Computed values

| formula | space group | case | functional | work function Φ [eV] |
|---|---|---|---|---|
| GaPdLi₂ | F-43m | (110) face, t_film = 6.4 Å | DFT (LDA) | 3.85 |